DFT results

crystal, system, functional, max. CuCl restoring force [eV/Å], CuCl rise at max. force [Å], polar ejection angle θ of CuCl at the moment of escape [deg], lateral kinetic energy of CuCl as it clears the surface [eV], ro-vibrational KE of CuCl upon detachment from the surface [eV], Ek(slab) when the CuCl gets clear of the surface [eV]
"initially bare Cu(111), then modified (added Cl: 4.6 per nm²)", "recoil ejection of CuCl from the surface, kick along the outward normal to the group CuCl as a whole with ligands that it shared with its neighbours, which has 9 Cu-Cu and 2 Cl-Cu bonds to the surface and whose Cu lies 1.82 Å below the highest atom, 0.66 nm² cell at 0 K, one trajectory after a recoil of 5.135 eV", r2SCAN molecular dynamics, 1.75, 1.1, 0, 0.00, 0.09, 0.14